Calculated properties

Cu2Bi2Al2S3Cl8 (P63/m), Pb substituting for Bi, 1 in 4; PBE+D3 (remark: doubtful); net spin moment of the cell 0.100 μB; largest spin moment on one atom 0.025 μB
WO<sub>3</sub> (#59), Nb-for-W substitution (Nb<sub>W</sub>), doped at 1 in 8, biaxially strained by -1% in the (100) plane; PBEsol (remark: doubtful: the moment doesn't fit the electron count, so bands are partly filled on this k-mesh); net spin moment of the cell 0.778 μB; largest spin moment on one atom 0.052 μB
cubic SrHfO3 (Pm-3m), neutral Hf vacancy, 40-atom cell; LDA; net spin moment of the cell 2.069 μB; largest spin moment on one atom 0.390 μB
epsilon-InSe, neutral In vacancy (V<sub>In</sub>) (site 1 of 2), 32 atoms per supercell; PBE+D3(BJ) (remark: doubtful: the moment doesn't fit the electron count, so bands are partly filled on this k-mesh); net spin moment of the cell 0.555 μB; largest spin moment on one atom 0.039 μB
W<sub>3</sub>MoS<sub>8</sub> (#187), neutral Mo self-interstitial (Mo<sub>i</sub>), 48 atoms per supercell; optB88-vdW (remark: doubtful: the moment doesn't fit the electron count, so bands are partly filled on this k-mesh); net spin moment of the cell 0.875 μB; largest spin moment on one atom 0.279 μB
Na2CO3 (C2/m), B substituting for C, 12.5% B; PBEsol; net spin moment of the cell 0.996 μB; largest spin moment on one atom 0.242 μB
GeSi<sub>5</sub>N<sub>8</sub> (#6), neutral N vacancy (V<sub>N</sub>) (site 6 of 8), 28 atoms per supercell; PBE+D3 (remark: doubtful); net spin moment of the cell 0.500 μB; largest spin moment on one atom 0.176 μB
HfZr<sub>2</sub>TiO<sub>8</sub> (#82), vanadium-for-Ti substitution, 1/4 substitution; PBEsol; net spin moment of the cell 0.998 μB; largest spin moment on one atom 0.909 μB
wurtzite ZnS, Fe-for-Zn substitution (Fe<sub>Zn</sub>), 25% Fe doping; PBEsol; net spin moment of the cell 3.931 μB; largest spin moment on one atom 3.479 μB
HfO2 (P42/nmc), Ta substituting for Hf, 1 in 8; PBEsol; net spin moment of the cell 1 μB
MoWSe4 (P-6m2), neutral W vacancy, 24-atom cell; PBE+D3(BJ) (remark: doubtful: the moment doesn't fit the electron count, so bands are partly filled on this k-mesh); net spin moment of the cell 0.750 μB; largest spin moment on one atom 0.087 μB
Al<sub>5</sub>Ga<sub>3</sub>Te<sub>4</sub>Se<sub>4</sub>, neutral Ga antisite on the Se site (Ga<sub>Se</sub>) (site 1 of 3) in a sheet, 32 atoms per supercell; PBEsol (remark: doubtful); net spin moment of the cell 0.333 μB; largest spin moment on one atom 0.032 μB
GaAlAs<sub>2</sub> (#1), neutral Al vacancy (V<sub>Al</sub>) (site 2 of 3), 24 atoms per supercell; LDA (remark: doubtful); net spin moment of the cell 0.000 μB; largest spin moment on one atom 0.000 μB
Si<sub>2</sub>CO<sub>6</sub> (#5), Sb-for-Si substitution (Sb<sub>Si</sub>), 12.5% Sb doping; PBEsol; net spin moment of the cell 1 μB; largest spin moment on one atom 0.167 μB
La2FeAlO6 (R-3), neutral La vacancy, 40-atom cell; PBE+U; net spin moment of the cell 17 μB; largest spin moment on one atom 4.244 μB
Sr<sub>2</sub>ZnMoO<sub>6</sub> (#87), neutral Sr vacancy (V<sub>Sr</sub>), 30 atoms per supercell; r²SCAN+D3(BJ)-ATM; net spin moment of the cell 2 μB; largest spin moment on one atom 0.378 μB
PbSnF<sub>4</sub> (#20), Sb-for-Sn substitution (Sb<sub>Sn</sub>), 1/4 substitution; HSE06 (remark: doubtful); net spin moment of the cell 0.000 μB; largest spin moment on one atom 0.000 μB
Mg2SnSiN4 (C2), Al substituting for Si, 1 in 4; PBE; net spin moment of the cell 1 μB; largest spin moment on one atom 0.173 μB
YScInN<sub>3</sub> (#156), neutral Y vacancy (V<sub>Y</sub>), 24 atoms per supercell; AM05 (remark: doubtful); net spin moment of the cell 0.309 μB; largest spin moment on one atom 0.086 μB
Ga<sub>2</sub>AlN<sub>3</sub> (#119), neutral N vacancy (V<sub>N</sub>) (next to 4 Ga), 30 atoms per supercell; PBEsol; net spin moment of the cell 0.926 μB; largest spin moment on one atom 0.059 μB
Cu<sub>2</sub>CaO<sub>2</sub> (#141), N-for-O substitution (N<sub>O</sub>), 25% N doping; r²SCAN; net spin moment of the cell 0.992 μB; largest spin moment on one atom 0.194 μB
Ba<sub>2</sub>CaWO<sub>6</sub> (#87), neutral O vacancy (V<sub>O</sub>) (6-fold site), 30 atoms per supercell; PBE (remark: doubtful); net spin moment of the cell 0.310 μB; largest spin moment on one atom 0.097 μB
Sb<sub>4</sub>S<sub>3</sub>SeTe<sub>2</sub>, Sn-for-Sb substitution (Sn<sub>Sb</sub>) (site 3 of 4) in a sheet, 1/16 substitution; HSEsol (remark: doubtful); net spin moment of the cell 1 μB
LiNbO3-type MnTiO<sub>3</sub>, neutral Mn vacancy (V<sub>Mn</sub>), 40 atoms per supercell; PBE; net spin moment of the cell 3.002 μB; largest spin moment on one atom 4.283 μB
B2NP (P3m1), neutral P vacancy, 36-atom cell; r²SCAN; net spin moment of the cell 0.999 μB
SnGeSiN4 (Pm), C substituting for N (site 8 of 8), 6.25% C; vdW-DF-cx; net spin moment of the cell 1 μB; largest spin moment on one atom 0.568 μB
Ba<sub>2</sub>SnTiO<sub>6</sub> (#225), neutral Ti antisite on the Ba site (Ti<sub>Ba</sub>), 30 atoms per supercell; PBE; net spin moment of the cell 1.911 μB; largest spin moment on one atom 0.936 μB
HfGe2SiO8 (Pmmm), Ga substituting for Ge (site 1 of 2), 1 in 6; LDA (remark: doubtful); net spin moment of the cell 0.000 μB; largest spin moment on one atom 0.000 μB
AlB<sub>3</sub>N<sub>4</sub> (#115), Hg-for-B substitution (Hg<sub>B</sub>) (site 2 of 2), 16.7% Hg doping; LAK (remark: doubtful: the moment doesn't fit the electron count, so bands are partly filled on this k-mesh); net spin moment of the cell 0.713 μB; largest spin moment on one atom 0.123 μB
Ga3AlP3As (P3m1), neutral Ga vacancy (next to 3 As and 1 P), 32-atom cell; SCAN (remark: doubtful: the moment doesn't fit the electron count, so bands are partly filled on this k-mesh); net spin moment of the cell 1.166 μB; largest spin moment on one atom 0.259 μB
GaAl<sub>5</sub>P<sub>6</sub> (#8), neutral Al vacancy (V<sub>Al</sub>) (site 2 of 5), 36 atoms per supercell; r²SCAN; net spin moment of the cell 3 μB; largest spin moment on one atom 0.292 μB
In4Ga4SSe7 (Pm), Pb substituting for Ga (site 2 of 4), 12.5% Pb; PBE+D3(BJ) (remark: doubtful: the moment doesn't fit the electron count, so bands are partly filled on this k-mesh); net spin moment of the cell 0.559 μB; largest spin moment on one atom 0.073 μB